First-principles data

| formula | space group | system | functional | remark | work function Φ [eV] | lab value |
|---|---|---|---|---|---|---|
| Sc3IrGa5 | P-62m | (10-10) surface, 5.7 Å film | r²SCAN | - | 3.79 | - |
| Sc5RuPd4 | P4/mmm | (110) surface, 4.6 Å film | BEEF-vdW | - | 3.70 | - |
| Sc5TiAs6 | C2/m | (010) surface, 17.0 Å film | GGA-PBEsol | - | 3.91 | - |
| Ag₅Se | P6̄2m | (101̄0) surface, 4.4 Å thick film | HSE06 | - | 4.08 | - |
| beta-W | - | (110) surface, 11.6 Å thick film | GGA-PBEsol | - | 4.75 | W (Im-3m): work function = 5.14 eV (single crystal, (110) face, 298 K) |
| PdNi5 | P-6m2 | (11-20) surface, 7.6 Å film | N12 | - | 4.27 | - |
| BaIrRhP₂ | I4̄m2 | (100) surface, 3.9 Å thick film | GGA-PBEsol | doubtful: the cells may differ in a second way, such as a distortion that only some of them made, so their differences needn't come from the stated change | 4.48 | - |
| Ba₄Zn₂In | R3̄m | (101̄1) surface, 9.8 Å thick film | vdW-DF | - | 0.36 | - |
| HfTi3Cu2 | P4mm | (110) surface, 8.4 Å film | vdW-DF3-opt1 | - | 4.16 | - |
| Sc₃GeN | P4/mbm | (100) surface, 6.1 Å thick film | GGA-PBEsol | - | 2.75 | - |
| PtCu | I4₁/amd | (001) surface, 15.2 Å thick film | TM | - | 5.38 | - |
| Mn₂AuN | R3̄m | (112̄0) surface, 5.7 Å thick film | GGA-PBEsol | - | 4.38 | - |